First-principles data

## MgS2 (R-3m), (11-20) surface, 5.9 Å film
vdW-DF-cx results
electron affinity (EA): 3.61 eV

## AlAsPdTi (Pmn2$_1$), (100) surface, 9.0 Å thick layer
DFT-PBE results
mean nearest-neighbour distance: 2.505 Å
slab thickness between the outermost nuclei: 7.293 Å
minimum atomic pair distance r$_{min}$: 2.426 Å

## chalcopyrite copper aluminum telluride, (110) surface, 6.4 Å thick layer
PBE+D3(BJ) results
remark: doubtful: it includes the strain energy of another functional's geometry
surface energy γ: 0.51 J m-2

## C$_3$Hf$_2$Zr$_2$ (R3m), neutral carbon vacancy (site 3 of 3), 28 atoms per supercell
WC results
density of electronic states g(E) within roughly 0.4 eV on either side of the Fermi level: 0.436 states/eV per atom

## O$_6$RuSr$_2$Ti (P4/mmm), neutral oxygen vacancy (next to 2 Ti), 30 atoms per supercell
DFT-PBE results
mean outward displacement of first-shell atoms from the defect site: 0.093 Å
maximum displacement of a host atom from its unrelaxed position: 0.331 Å

## Al$_4$Ba (I4/mmm), (100) surface, 6.8 Å thick layer
DFT-PBEsol results
surface energy γ: 0.94 J m-2

## Co$_2$O$_6$SnTi (R3)
DFT-PBEsol results
ΔE$_f$: -1.68 eV per atom

## Al$_2$BiLaO$_6$ (I-42m)
HSE06@PBE results
calculated widest band gap in the vicinity of the Fermi level: 3.910 eV
calculated energy of the lowest unoccupied state relative to the highest occupied state: 3.910 eV

## HfTiO4 (P21), neutral O vacancy (site 4 of 4), 24-atom cell, from the pure elements
MACE-MPA-0+D3(BJ) (machine-learned potential) results
formation enthalpy: 5.17 eV

## vacancy-ordered double perovskite cesium hexachlorogermanate, zirconium substituting for germanium, site fraction 1/4
DFT-PBE results
lattice constant a: 10.62 Å
⟨d⟩ from the doped site to its 6 NNs: 2.486 Å
lattice volume change on a per-atom basis: 1.125 %

## zirconium diphosphide (Pnma), (010) surface, 3.5 Å thick layer
r²SCAN+rVV10 results
remark: doubtful: it includes the strain energy of another functional's geometry
surface energy γ: 1.26 J m-2

## CoF$_6$Ti (Fm-3m), neutral cobalt vacancy, 32 atoms per supercell
DFT-PBEsol results
remark: not the ground state
density of electronic states g(E) within roughly 0.4 eV on either side of the Fermi level: 0.337 states/eV per atom
degree of spin polarisation around E$_F$: -99.88 %
total spin moment m$_s$ of the cell: 11 μB
largest single-site spin moment (m$_{max}$): 2.855 μB

## BeCdHg$_2$Se$_4$Te$_4$Zn$_4$ (Fmm2)
DFT-PBE results
remark: doubtful: it includes the strain energy of another functional's geometry
formation energy referenced to the Pmm2 phases of CdHgZn$_2$Se$_2$Te$_2$ and BeHgZn$_2$Se$_2$Te$_2$: 4.771 meV atom⁻¹

## Al$_2$CNTi$_2$ (Imm2), (010) surface, 8.3 Å thick layer
DFT-PBEsol results
density of electronic states g(E) within roughly 0.2 eV on either side of the Fermi level: 0.410 states/eV per atom

## ordered Sn$_{0.25}$Si$_{0.25}$Ge$_{0.5}$ (R3m), (11-20) surface, 8.2 Å layer with hydrogen surface passivation
DFT-PBEsol results
γ (relative to bulk and molecular H$_2$): 0.257 J m-2

## orthorhombic nickel monosilicide (Pnma), (001) surface, 11.0 Å thick layer
PET-OMat-S (machine-learned potential) results
surface energy γ: 1.80 J m-2

## Al$_2$As$_3$Ga (Imm2)
DFT-PBE results
ΔE$_f$: -0.44 eV per atom

## Co$_2$FePt (Pmmm)
DFT-PBEsol results
density of electronic states g(E) within roughly 0.4 eV on either side of the Fermi level: 1.119 states/eV per atom
degree of spin polarisation around E$_F$: -44.01 %
largest single-site spin moment (m$_{max}$): 2.654 μB

## CdZnS2 (R3m), (11-20) surface, 9.9 Å film
DFT-r2SCAN results
electron affinity (EA): 3.87 eV

## Cd$_7$S$_5$Se$_2$ (R3m), neutral cadmium vacancy (site 4 of 7), 42-atom cell, μ$_i$ = μ$_i$(pure element)
r²SCAN+rVV10 results
remark: doubtful: it includes the strain energy of another functional's geometry
formation enthalpy: 4.67 eV

## ordered AlP$_{0.5}$As$_{0.5}$ (P-4m2), neutral phosphorus vacancy (site 1 of 2), 24 atoms per supercell
DFT-PBEsol results
mean outward displacement of first-shell atoms from the defect site: -0.106 Å
maximum displacement of a host atom from its unrelaxed position: 0.837 Å

## GeSn3O8 (Immm)
DFT-PBE results
remark: doubtful
low-frequency dielectric constant: 14.7

## Mn2Fe2Co (C2/m), (100) surface, 5.7 Å film
RPBE results
magnetization M: 2.69 μB per atom

## Cu2Sb-type manganese aluminum germanide
DFT (LDA) results
density of electronic states g(E) within roughly 0.2 eV on either side of the Fermi level: 0.581 states/eV per atom
degree of spin polarisation around E$_F$: -15.45 %
largest single-site spin moment (m$_{max}$): 2.175 μB
measured: ordered moment 1.7 μB (Cu2Sb type, for Mn, M(I) site)